Calculated properties

According to r²SCAN, a Ga atom (bonded to 5 O at 1.89 to 2.02 Å) in am-Ga₂O₃ (pristine structure from quench run 1) (remark: such values missed their lab check; a learned potential made the glass) has a ⁷¹Ga quadrupole coupling constant (C_Q) of 18.4 MHz and a quadrupolar asymmetry parameter ηQ of 0.07.